DFT results

| Crystal | Space group | System | lab value | Theory | Remark | Result |
|---|---|---|---|---|---|---|
| Fe1 In1 Pt6 | P4/mmm | - | - | DFT-LDA | - | near-Fermi-level density of states (DOS, window half-width ≈ 0.2 eV) 0.847 states/eV per atom; spin polarization near the Fermi level 0.39 %; maximum spin magnetic moment on a single atom 3.079 μ_B |
| Nb2 Pd1 S6 | C2/m | - | - | N12 | - | near-Fermi-level density of states (DOS, window half-width ≈ 0.2 eV) 0.162 states/eV per atom |
| N2 Ni3 | R-3c | - | - | DFT (PBEsol) | - | near-Fermi-level density of states (DOS, window half-width ≈ 0.2 eV) 1.108 states/eV per atom |
| TiGa7 | Fm-3m | +1% biaxial strain in the (001) plane | - | DFT-LDA | - | near-Fermi-level density of states (DOS, window half-width ≈ 0.2 eV) 0.547 states/eV per atom |
| BaAuZn2Ge | I4mm | - | - | r²SCAN+rVV10 | - | near-Fermi-level density of states (DOS, window half-width ≈ 0.2 eV) 0.334 states/eV per atom |
| Cu2In | C2/m | - | - | r2SCAN meta-GGA | - | near-Fermi-level density of states (DOS, window half-width ≈ 0.2 eV) 0.232 states/eV per atom; energy per atom referenced to the P63/mmc structure -10.53 meV per atom |
| Al1 In1 Mn2 | P4/mmm | - | - | HSE06 hybrid DFT | - | near-Fermi-level density of states (DOS, window half-width ≈ 0.2 eV) 0.391 states/eV per atom; spin polarization near the Fermi level -53.57 % |
| Mn1 P1 Pd1 | P-62m | ↑↑↓ spin order | - | HSE12s | - | near-Fermi-level density of states (DOS, window half-width ≈ 0.2 eV) 0.364 states/eV per atom; spin polarization near the Fermi level 11.16 %; maximum spin magnetic moment on a single atom 4.134 μ_B |
| B20 MnSi | P2_13 | +1% equibiaxial strain in (110), other strain components zero | unstrained MnSi (B20, P213): ordered moment = 0.4 μB (for Mn, approximate, helical ordered state) | DFT (PBEsol) | - | near-Fermi-level density of states (DOS, window half-width ≈ 0.2 eV) 0.673 states/eV per atom; spin polarization near the Fermi level -41.01 %; maximum spin magnetic moment on a single atom 0.986 μ_B; strain-induced change in total energy 3.405 meV per atom; average in-plane stress (σxx + σyy)/2 (tensile > 0) 5.122 GPa |
| In1 Se1 Tl1 | C2/m | - | - | TM | - | near-Fermi-level density of states (DOS, window half-width ≈ 0.2 eV) 0.201 states/eV per atom |
| Co2 Fe3 Mn1 Ni2 | Amm2 | - | - | DFT (PBEsol) | doubtful | near-Fermi-level density of states (DOS, window half-width ≈ 0.2 eV) 1.067 states/eV per atom; spin polarization near the Fermi level -6.88 %; maximum spin magnetic moment on a single atom 2.346 μ_B |
| C4 Fe4 U1 | I4/m | - | - | r2SCAN meta-GGA | - | near-Fermi-level density of states (DOS, window half-width ≈ 0.2 eV) 0.715 states/eV per atom; spin polarization near the Fermi level 1.02 %; maximum spin magnetic moment on a single atom 1.276 μ_B |